Computed values

* Ra2PbF6 (Fmm2): r2SCAN, of the electrons alone, at long wavelengths refr. index 1.586, double refraction 0.011
* La₂WO₆ (I4̄2m): r2SCAN, of the electrons alone, at long wavelengths refr. index 1.938, double refraction 0.011
* Li₂HfF₆ (P3̄1m): r2SCAN, of the electrons alone, at long wavelengths refr. index 1.493, double refraction 0.007
* KNO₃-III: r2SCAN, of the electrons alone, at long wavelengths refr. index 1.464, double refraction 0.197 [expt.: KNO3 (Pnma): refractive index = 1.335 (at 589 nm, lower of two listed indices); KNO3 (orthorhombic nitre, Pnma): size of the birefringence = 0.17 (at 589 nm)]
* Sr2AgBiS4 (Cmmm): r2SCAN, of the electrons alone refr. index 2.853, double refraction 0.229
* RbOH·H₂O (Cm): r2SCAN, of the electrons alone, at long wavelengths refr. index 1.518, double refraction 0.069
* BiB₃O₆ (R3): r2SCAN, of the electrons alone, at long wavelengths refr. index 1.791, double refraction 0.169 [expt.: BiB3O6 (C2): refractive index = 1.9518 (at 589 nm, greatest principal value)]
* InTiNbN₄ (Ima2): r2SCAN, of the electrons alone, at long wavelengths refr. index 3.095, double refraction 0.119
* Pb₃TiO₆ (P4bm): PBEsol, of the electrons alone, at long wavelengths refr. index 2.549, double refraction 0.106
* Na₃Mg₂TaO₆ (C2/m): r2SCAN, of the electrons alone, at long wavelengths refr. index 1.788, double refraction 0.124
* LiSbP2Se6 (P-31c): r2SCAN, of the electrons alone, at long wavelengths refr. index 2.786, double refraction 0.790
* K2W4O13 (P6): LDA, of the electrons alone, at long wavelengths refr. index 2.269, double refraction 0.080